First-principles data

* Co4Pt4Ni (I4/mmm): vdW-DF-C09 (remark: doubtful: it includes the strain energy of another functional's geometry) formation energy from the elements -0.04 eV atom⁻¹
* hexagonal GaMnLa3S7 (P63, hexagonal): r2SCAN+rVV10 (remark: not the ground state) formation energy from the elements -2.06 eV atom⁻¹
* Sc2RuNi (Fm-3m): rev-vdW-DF2 (remark: doubtful: it includes the strain energy of another functional's geometry) formation energy from the elements -0.58 eV atom⁻¹
* CdSn2O2Br2 (C2/m): LDA formation energy from the elements -1.26 eV atom⁻¹
* MgLa2SiO6 (I4/m): RPA@r2SCAN formation energy from the elements -3.45 eV atom⁻¹
* rhombohedral Hf4C3 (R-3m, rhombohedral): MS-B86bl (remark: doubtful: it includes the strain energy of another functional's geometry) formation energy from the elements -0.89 eV atom⁻¹
* tetragonal ordered GaP0.2As0.8 (I-4m2, tetragonal): WC (remark: doubtful: it includes the strain energy of another functional's geometry) formation energy from the elements -0.34 eV atom⁻¹
* CuInSnTeSe3 (P1): PBEsol formation energy from the elements -0.31 eV atom⁻¹